LaCo2Ga (P63/mmc) | r²SCAN | spin polarization P close to the Fermi level: -41.60 % | largest atomic spin magnetic moment: 1.640 μ_B
cubic HfPtNi4 (F-43m) | r²SCAN | electronic density of states near the Fermi level (within about 0.2 eV): 0.894 states/eV per atom
rhombohedral CoSc2O (R-3m), -1% uniaxial strain along [0001] | HSE | cell volume per atom: 13.4 A^3/atom
monoclinic In4GaSb2As3 (Cm) | HSE | calculated minimum direct energy gap: 0.152 eV